the reaction MoHCp(CO)3* → MoCp(CO)3* + H* on Mo(110) precovered with 11.4 O per nm², 1.75 nm² cell; harmonic transition-state theory on r2SCAN+rVV10//rev-vdW-DF2 (remark: the same calculation in rev-vdW-DF2 missed its lab check on clean surfaces' barriers; the layer has a lower arrangement that the search missed; may be too fast, as any rise to the separated fragments isn't counted); log10 of the reaction probability per collision from the gas (300 °C, if the layer doesn't block it) 0.0
gaseous Te(NHMe)(NEtMe)⁻, doublet, anion of: (ethylmethylamido)(methylamido)tellurium; ωB97X-D3(BJ); zero-point energy 4.395 eV
gas-phase formation of RuOF₃I and SiH₂FI from RuOF₄ and SiH₂I₂ via ligand exchange; PW6B95-D3(BJ)//ωB97X-D3(BJ) (remark: not checked against measurements); reaction enthalpy at 298 K -137.0 kJ/mol
Ni2Al3 (P-3m1), free-standing 0.8 nm thick (11-20) film, 4 atomic layers, 300 K, current along [0001]; r²SCAN (remark: not checked against measurements); ballistic conductance per width 6.52 G₀/nm; ballistic conductance per cross-sectional area 0.632 ×10¹⁵ S/m²; ratio to the bulk's ballistic conductance per area 1.48; ratio to the bulk's conductivity (at the same constant relaxation time) 1.26
clean Ag(111) single-crystal surface, ordered monolayer of the carboxylic acid C13H10O2 (R-COOH → RCOO* + ½ H2, R = biphenyl-4-yl); rev-vdW-DF2 (remark: not checked against measurements; a small difference, which magnifies errors); reaction energy per added molecule (on going from 3.47 to 3.97 per nm², negative if favourable) -1.3 eV; reaction energy per added molecule (on going from 3.97 to 4.63 per nm², negative if favourable) -1.8 eV
a-In-Zn-O (cation ratio In:Zn = 1:2), O atom (bonded to 2 In and 2 Zn; 3.13 Å from the defect) at interstitial H (charge -1; as H on metal; nearest metals Zn at 1.6 Å, Zn at 1.7 Å, In at 2.8 Å, Zn at 2.8 Å and Zn at 3.3 Å); r²SCAN (remark: not checked against measurements; a learned potential made the glass; usually not the lowest form at this charge; without the cell's charged background, about 0.2 eV higher per unit of positive charge; with the core hole its sign may differ); initial-state O 1s binding-energy shift (relative to its element's mean in the defect-free film) 0.33 eV; initial-state O 1s binding-energy shift (relative to the same atom without the defect) -0.06 eV
amorphous In-Ga-Zn oxide (In:Ga:Zn = 1:1:2), O atom (bonded to 1 In, 1 Ga and 1 Zn; 3.35 Å from the defect) at an O vacancy with one H 2.1 Å away (charge -1; as H on metal; the missing O was bonded to 1 Ga and 3 Zn; the metals nearest to the vacant site are Ga at 1.5 Å, Zn at 1.7 Å, Zn at 1.8 Å, Zn at 2.0 Å and Zn at 3.3 Å); HSE06 on r2SCAN geometries (remark: such values missed their lab check; a learned potential made the glass; it may ionize in a larger cell; metals trap two of the electrons, and in HSE06 such forms are almost never as stable as charge +1); quadrupole coupling C_Q of ¹⁷O 5.78 MHz
GaN in the flat-layer P6_3/mmc-type hexagonal structure (planarity imposed), 8.33% of cation sites occupied by In, in-plane cell vectors of the wurtzite phase's (0001) plane scaled by +1% biaxial strain, one special quasi-random Ga₄₄In₄N₄₈ cell; HSE06 on r2SCAN+rVV10 geometries (remark: not checked against measurements); energy relative to the wurtzite film 520.2 meV per formula unit